Simulation summary

Within DD-RSH-CAM, C on Al's site in Al4Sb3As in P-43m (an ordered alloy) (remark: this method missed its lab check on levels) is found to have a zero-phonon line energy E_ZPL for capture of a hole by the defect with charge 0 of 0.78 eV, a lattice reorganization energy λ (h⁺ capture, initial q = 0) of 0.16 eV, a mean energy of the phonons coupled to hole capture by a centre of charge 0 of 27 meV, a lower bound to the Huang-Rhys S factor for hole capture at a centre in charge state 0 of 5.8, a classical barrier for nonradiative hole capture in charge state 0 of 0.64 eV and a luminescence band maximum for radiative capture of a hole by the defect with charge 0 of 0.63 eV.
An O atom (bonded to 4 In; 3.16 Å from the defect) at two interstitial H from a split H2 (charge 0; as one H on metal and a hydroxyl; the metals nearest to either H are In at 1.9 Å, In at 2.0 Å, In at 2.5 Å, In at 2.6 Å and In at 2.7 Å) in amorphous phase of In-Ga-Zn-O with 10:1:1 cation stoichiometry was studied in r2SCAN meta-GGA (remark: not checked against measurements; a learned potential made the glass; with the core hole its sign may differ), where its initial-state contribution to the O 1s binding energy shift from the average over O atoms in the defect-free film equals 0.48 eV and its O 1s binding energy shift without final-state effects, relative to the same atom in the absence of the defect equals -0.16 eV.
The reaction Me* → CH2* + H* (ligand's decomposition on a metal; following CH4 → Me* + H) on bare Ta(110) (1.23 nm² cell) was studied in r2SCAN+rVV10, where its ΔE_ZPE of activation equals -0.14 eV and its ZPE correction to the reaction energy equals -0.13 eV.
The reaction O-H* + TiCl4 → O-TiCl3* + HCl (first ligand exchange) on GaAs(110), outermost Ga atoms each bonded to one OH, outermost As atoms each bonded to one H (surface supercell of 1.35 nm²) was studied in rev-vdW-DF2//r2SCAN+rVV10 (remark: not checked against measurements), where its pre-reaction adsorption energy, negative when bound equals -0.96 eV, its reaction energy from separated reactants to separated products equals -0.59 eV, its overall reaction energy at the best site found, separated reactants to separated products equals -0.69 eV, its energy change from separated reactants to products still adsorbed on the surface equals -0.89 eV and its desorption energy of the gas-phase product equals 0.29 eV.
Within PBEsol ΔSCF on r2SCAN+rVV10 geometries, a surface S atom (bonded to H and Ge, and to Hf of the adsorbate; level with the adsorbate-free surface's top heavy atom) beside the adsorbed product of the step S-H* + HfCl4 → S-HfCl3* + HCl on SH- and H-passivated Ge(100)-2×1 (one of each per dimer, SH lining one side of the row and H the other) (surface concentration Γ = 0.78 nm⁻²) (remark: its lab check passed, but had no case like this; the product may have lower forms) is found to have a S 2p3/2 binding energy (referenced to the vacuum level of the adsorbate-free surface, calibrated to one measured line) of 167.89 eV.
Within r2SCAN+rVV10 with HSE06 band edges, Re on Al's site in AlSb in F-43m is found to have a no-phonon line energy for electron trapping by the defect in charge state +1 of 1.36 eV, a relaxation energy E_rel (electron capture, initial charge +1) of 0.09 eV and an emission FWHM at 300 K for electron capture in charge state +1 of 0.16 eV.
The band of the Si-O stretch of OH bonded to Si (mixed with the bend of OH bonded to Si; motion of the slab's own bonds; 6 modes per cell) at the reacting site before the step O-SiMe3* + Si2Cl6 → O-Si(SiCl3)Cl2* + SiMe3Cl (earlier: SiMe3(NMe2) binds at O-H and loses NMe2 as HNMe2; SiCl3 = trichlorosilyl) on α-cristobalite SiO₂(101) with a single-silanol density of 4.9 nm⁻² (simulation cell of 1.6 nm²) was studied in r2SCAN+rVV10 (remark: such values missed their lab check in r2SCAN+rVV10), where its mean harmonic wavenumber weighted by IR intensity equals 917 1/cm and its ω_harm (D in place of H) equals 905 1/cm.
Within r2SCAN+rVV10, a free-standing α-Ga₂O₃(10-10) slab (corundum, R-3c) with 3 cation layers (indexed with a = 5.0 Å, b = 5.0 Å, c = 13.4 Å, no adsorbates) (remark: not checked against measurements; the film left that phase as it relaxed, and what it became depends on the search) is found to have an out-of-plane distance between metal-ion layers 1 and 2, numbered from the termination with the higher vacuum level of 1.812 Å and an out-of-plane distance between metal-ion layers 2 and 3, numbered from the termination with the higher vacuum level of 0.916 Å.
Within r2SCAN+rVV10, a slab model of the tetragonal HfO₂ (001) surface (P42/nmc, free-standing, 6 cation layers) (indexing cell 3.6 × 3.6 × 5.2 Å, biaxial strain: +3%, adsorbates: none) (remark: not checked against measurements; it may have no barrier to the lower form; only metastable) is found to have a mean effective coordination number CN_eff for cation plane 1 from the top surface and its counterpart from the bottom surface of 4.9, a mean effective coordination number CN_eff for cation plane 2 from the top surface and its counterpart from the bottom surface of 5.9 and a mean effective coordination number CN_eff for cation plane 3 from the top surface and its counterpart from the bottom surface of 5.9.
Within r2SCAN-D4//ωB97X-D3(BJ), the gas-phase dissociation Ti(GeH3)(NMe2)3 → Ti(GeH3)(NMe2)2 + NMe2 (remark: not checked against measurements) is found to have an energy required to break the bond at T = 0 K of 3.56 eV.
The reaction Pd(Me2amd)* + Cl* + H(Me2amd)(g) → Pd(Me2amd)2* + HCl(g) (Me2amd = N,N'-dimethylacetamidinate) at a top Pd atom (originally bonded to 4 Cl) on α-PdCl₂(110) surface (cell area 1.55 nm²) was studied in RPBE//r2SCAN+rVV10 (remark: not checked against measurements), where its ligand uptake energy (negative = exothermic) equals 0.47 eV.
the reaction RuCp2* → Ru(Cp)* + (Cp)* on Ru(10-15) precovered with 8.9 CO per nm² (1.69 nm² cell) was studied in r2SCAN+rVV10//rev-vdW-DF2 (remark: the same calculation in rev-vdW-DF2 missed its lab check on clean surfaces' barriers; an adsorbate's ring lies on the surface, and has nearly left its metal; the saddle has no imaginary mode on a rigid slab), where its activation energy from the adsorbed reactant equals 1.02 eV.